* pseudomorphic Ge on Si(001), interstitial H (charge -1; 1.9 Å into the Si from the interface; nearest its centre are H at 0.0 Å, Si at 1.7 Å and Si at 2.4 Å) in a stack: PBEsol on HSE06 geometries (remark: atoms' shifts narrowly missed their lab check; one small model of the interface) initial-state Ge 2p binding-energy shift caused by the defect (one atom 4.2 Å from the defect's centre) -0.51 eV, initial-state Si 2p binding-energy shift caused by the defect (mean over 4 atoms 4.4 Å from the defect's centre) -0.19 eV, initial-state Ge 2p binding-energy shift caused by the defect (one atom 4.5 Å from the defect's centre) -0.19 eV
* GeO2 on Ge(001), Ge dangling bond (backed by three O) (charge +1; 4.4 Å into the amorphous GeO2 from the interface; nearest its centre are Ge at 0.0 Å, O at 1.7 Å and O at 1.7 Å) in a stack: PBEsol on HSE06 geometries (remark: atoms' shifts narrowly missed their lab check; one small model of the interface; atoms move off their sites) initial-state Ge 2p binding-energy shift caused by the defect (one atom 3.2 Å from the defect's centre, the higher in value of 2 sorts there) 1.09 eV, initial-state Ge 2p binding-energy shift caused by the defect (one atom 3.3 Å from the defect's centre) 0.53 eV, initial-state Ge 2p binding-energy shift caused by the defect (one atom 3.4 Å from the defect's centre) 0.90 eV, initial-state Ge 2p binding-energy shift caused by the defect (one atom 3.7 Å from the defect's centre) 1.30 eV, initial-state O 1s binding-energy shift caused by the defect (one atom 3.7 Å from the defect's centre) 0.42 eV, initial-state O 1s binding-energy shift caused by the defect (one atom 3.8 Å from the defect's centre) 0.37 eV